DFT results

Crystal	Symmetry	Case	Theory	Remark	Result
rubidium magnesium chromium hydride Rb2MgCrH6	P-3m1, no. 164	-	HSE06 hybrid DFT	-	G_H 11.82 GPa; Young's modulus (Voigt–Reuss–Hill average) 29.64 GPa; stiffness matrix element C11 34.16 GPa; stiffness matrix element C12 11.24 GPa; stiffness matrix element C13 -0.46 GPa; stiffness matrix element C33 104.9 GPa
chromium palladium phosphide CrPdP	P-62m, no. 189	(10-10) facet, 21.9 Å film	HSE06 hybrid DFT	-	calculated energy gap 0.00 eV
barium silver bismuth sulfide BaAgBiS3	P21/m, no. 11	neutral Ba antisite on the Bi site, 24-atom cell, from the pure elements	r2SCAN meta-GGA	-	defect formation energy -2.84 eV
ordered Sr0.75Ca0.25S	P4/mmm, no. 123	(110) facet, 5.9 Å film	HISS	-	electron affinity χ 1.32 eV
Al2MnWO8	Cmmm	neutral Mn-on-Al antisite, 48-atom cell, from the pure elements	r2SCAN+rVV10	-	defect formation energy 2.94 eV
PbZn2CdSSe3	Pmm2, no. 25	-	BLYP	-	cell volume per atom 29.0 Å³/atom
Ca-Pt-Al compound CaPtAl	P-62m, no. 189	-	DFT (PBEsol)	-	bulk modulus 94 GPa
Bi2InO4F	C2/m, no. 12	-	HSE06 hybrid DFT	-	a 10.71 Å; cell length b 3.419 Å; cell length c 6.841 Å
yttrium palladium boride Y2Pd6B	P4/mmm, no. 123	neutral B vacancy, 36-atom cell, from the pure elements	GAM	doubtful: it includes the strain energy of another functional's geometry	defect formation energy -1.63 eV
ordered Ca2AgIn0.5Ga0.5	R-3m, no. 166	(11-20) facet, 10.4 Å film	DFT (PBEsol)	-	density of states within about 0.2 eV of the Fermi energy 0.746 states/eV per atom
Cu2ZnO3	Pmmn	(100) surface, 3.9 Å film	HSE06 hybrid DFT	-	electron affinity χ 5.00 eV
niobium diarsenide	C2/m, no. 12	Al substituting for As (8-fold site), 1 in 24	PET-OMAD-S (machine-learned potential)	-	substitution energy E_sub 1.35 eV
MnAu4Ag	P4/mmm	(101) surface, 6.3 Å film	r2SCAN+rVV10	not the ground state	magnetization M 0.76 μ_B/atom
ordered Hf0.5Zr0.5SSe	P3m1, no. 156	Br substituting for S (site 3 of 4), 1 in 12	DFT (PBEsol)	doubtful	net spin magnetisation per cell 0.000 μB; largest atomic spin magnetic moment 0.000 μB
TaNbP2	Pm	-	DFT-LDA	doubtful: it includes the strain energy of another functional's geometry	TaP–NbP mixing energy (Cmcm endmembers as reference) -2.923 meV per atom
RuGeSi	P4/nmm, no. 129	-	r2SCAN-L	-	cell volume per atom 15.4 Å³/atom